DFT results

Compound & Case & Functional & Remark & Core-electron binding energy shift ΔCEBE of O 1s from the O mean in the defect-free film [eV] \\
\hline
InGaZnO$_{4}$ in a low-density amorphous state at 5.24 g/cm³ & O atom (neighbours Ga at 1.82 Å (which has 4 O), In at 2.16 Å (5 O), In at 2.19 Å (6 O); 3.47 Å from the defect) at an O vacancy holding one H (charge +1; as H on metal; the missing O was bonded to 1 In, 1 Ga and 1 Zn; nearest metals In at 2.1 Å, Zn at 2.4 Å, Ga at 3.3 Å, In at 3.5 Å and Zn at 3.7 Å) & r2SCAN ΔSCF & not checked against measurements; a learned potential made the glass; includes a lasting rearrangement of the glass; without the cell's charged background, about 0.2 eV higher per unit of positive charge & -0.35 \\